Calculated properties

Calculations on TaVCdBr₆ in Cm with rev-vdW-DF2 (remark: doubtful: the cell and its end members may not have kept one structure) yield an energy of mixing from V2CdBr6 and Ta2CdBr6 in the C2/m structure of 48.89 meV/atom.